First-principles data

amorphous AsSbSe (atomic ratio As:Sb:Se = 35:25:40) by a learned potential => density 4.922 g/cm³, number density 33.59 atoms/nm³, mean coordination 2.717
amorphous GeAsSe (atomic ratio Ge:As:Se = 25:40:35) by r2SCAN with HSE06's shift (remark: a learned potential made the glass) => refractive index at 1550 nm 3.376